{"compound": "amorphous InGaZnO4 (cooled at 3 K/ps)", "system": "Ga atom (neighbours O at 1.80, 1.81 and 1.88 Å; nearest metal In at 2.93 Å; 1.71 Å from the defect) with the most spin in its sphere at an O vacancy (charge +1; the missing O was bonded to 2 In and 1 Ga; nearest metals Ga at 1.7 Å, In at 1.9 Å, In at 2.4 Å, Zn at 3.2 Å and Zn at 3.3 Å)", "method": "LAK on r2SCAN geometries", "remark": "not checked against measurements; a learned potential made the glass; the isotropic part lacks core polarization; this form is never the stable one in HSE06", "isotropic ⁶⁹Ga hyperfine coupling [MHz]": 1161, "principal ⁶⁹Ga hyperfine value (smallest in size) [MHz]": 1087, "principal ⁶⁹Ga hyperfine value (middle in size) [MHz]": 1092, "principal ⁶⁹Ga hyperfine value (largest in size) [MHz]": 1305}
{"compound": "β-phase Si3N4 (0001) surface with areal densities of 6.0 NH2/nm² and 6.0 NH/nm²", "system": "band of the symmetric N-H stretch of hydrogen-bonded NH2 bonded to Hf and Si (one mode per cell) at the reacting site after the step N-H* + Hf(OMe)4 → N-Hf(OMe)3* + MeOH, 1.5 nm² cell", "method": "rev-vdW-DF2", "remark": "not checked against measurements; the product may have lower forms", "infrared intensity (per cell, field normal to the surface) [km/mol]": 11}
{"compound": "an isolated pair of neutral K and Re atoms", "system": "lowest electronic state found, relative to the separate atoms", "method": "scalar-relativistic Hartree-Fock", "remark": "not checked against measurements", "interaction energy (0.7 Å apart) [eV]": 624.3, "interaction energy (0.8 Å apart) [eV]": 378.6, "interaction energy (0.9 Å apart) [eV]": 235.4}
{"compound": "homogeneous gas reaction in which Ru(C6H6) oxidatively adds H2O to afford RuH(C6H6)(OH)", "method": "transition-state theory with Eckart tunneling on PBE0-D3(BJ)//ωB97X-D3(BJ) (ωB97X-V for some structures)", "remark": "the same calculation in ωB97M-V missed its lab check on rates; needs a change of spin, so may be far slower; may be far slower at low pressure", "log10 of the rate constant in cm³ molecule⁻¹ s⁻¹ (100 °C, singlet path, high-pressure limit)": -16.7, "log10 of the rate constant in cm³ molecule⁻¹ s⁻¹ (200 °C, singlet path, high-pressure limit)": -16.0, "log10 of the rate constant in cm³ molecule⁻¹ s⁻¹ (300 °C, singlet path, high-pressure limit)": -15.4, "log10 of the rate constant in cm³ molecule⁻¹ s⁻¹ (400 °C, singlet path, high-pressure limit)": -15.0}